- F/Al(110) with 4.4 F atoms nm⁻² adsorbed on the originally clean surface, surface area of 0.90 nm² per cell: r2SCAN+rVV10 (remark: a rebuilt layer, which a real surface needn't reach) mean Bader charge before the modification (lifted surface Al bonded to 4 F of the added atoms) -0.07 e, mean Bader charge after the modification (lifted surface Al bonded to 4 F of the added atoms) 2.62 e
- platinum (space group Fm$\bar{3}$m, #225), (111) intrinsic stacking fault, 2% in-plane biaxial tension (strain): RPBE on r2SCAN geometries (remark: not checked against measurements) fault energy 335 mJ/m²
- α-quartz SiO2(0001) with 9.7 geminal silanols per nm², C atom (in C12H33HfN4; bonded to 3 H and C; C-C 1.53 Å; one of 3 alike) of reacted Hf(NEtMe)4 (turned into C12H33HfN4 (with H from the slab, on O)), coverage 0.70 per nm²: PBEsol ΔSCF on r2SCAN+rVV10 geometries (remark: not checked against measurements; other products may be lower) core-level C 1s binding-energy shift (relative to C bonded to 3 H and C in gaseous Hf(NEtMe)4) -0.07 eV
- supported Ti_3 cluster on Ru(0001) with a quarter-monolayer (2×2) adlayer of hcp-site O, lowest-energy structure found, surface reactions included: GGA-PBEsol (remark: the same calculation in r2SCAN+rVV10 missed its lab check; it reacts with the surface, and a lower structure may well be missing) binding energy per atom against isolated adatoms (positive if bound) 1.23 eV, energy per atom relative to the bulk metal -2.46 eV, binding energy per atom against free atoms (positive if bound) 8.28 eV
- CH$_{2}$NH* → CH$_{2}$* + NH* step on the Ni/Si-terminated NiSi(010) slab (bulk axes ordered b < a < c): r2SCAN+rVV10//rev-vdW-DF2 (remark: the same calculation in rev-vdW-DF2 missed its lab check) activation barrier from the adsorbed reactant 1.91 eV, energy of the transition state relative to the gas-phase reactant -0.96 eV
- amorphous InGaZnO$_{4}$ quenched at 3 K/ps, Ga atom (bonded to 4 O at 1.82 to 1.88 Å), quenched structure 7, no defects: r2SCAN with semicore states (remark: such values missed their lab check; a learned potential made the glass) quadrupole coupling C_Q of ⁷¹Ga 26.2 MHz
- amorphous In-Ga-Zn-O (In:Ga:Zn = 1:1:2), O atom (of a hydroxyl; neighbours Zn at 1.96 Å (which has 4 O), In at 2.13 Å (5 O); H at 0.979 Å; 0.98 Å from the defect) at interstitial H (charge +1; as a hydroxyl; nearest metals Zn at 2.3 Å, In at 2.5 Å, Zn at 2.6 Å, In at 2.7 Å and Zn at 3.2 Å): HSE06 on r2SCAN geometries (remark: such values missed their lab check; a learned potential made the glass; the sign means little, as η is near 1) quadrupole coupling C_Q of ¹⁷O -5.55 MHz, field-gradient asymmetry η 0.99
- P(CH$_{3}$)$_{2}$ on Cu(111): RPBE//rev-vdW-DF2 (remark: the same calculation in rev-vdW-DF2 missed its lab check) formation energy (against CH4(g), PH3(g) and H2(g)) 0.93 eV